Computed values

HSE06 on r2SCAN+rVV10 geometries gives (Zn, Zr)-codoped Al<sub>0.75</sub>Sc<sub>0.25</sub>N in the rocksalt structure (4.17% and 4.17% of cation sites, respectively) (fully relaxed, single Al<sub>32</sub>Sc<sub>12</sub>Zr<sub>2</sub>Zn<sub>2</sub>N<sub>48</sub> SQS) (remark: this method missed its lab check) a computed band gap (counting any defect levels) of 2.66 eV.

r2SCAN on r2SCAN+rVV10 geometries predicts that an N atom (bonded to 2 C and Sn; N-C 1.43 to 1.44 Å, N-Sn 2.13 Å) of intact adsorbed Sn(NMe2)4 on TaN(100) (cubic, clean, distorted) (surface coverage 0.65 nm⁻²) (remark: the thin slab distorts; the surface is metastable, as it has a lower form; at best metastable, as a reacted form is lower) has a Bader charge of N (ground state) of -1.24 e, a Bader charge of N (with the core hole, counting its charge) of -1.19 e and an adsorbate's gain of Bader electrons with the core hole (which overstates the charge transfer) of 0.73.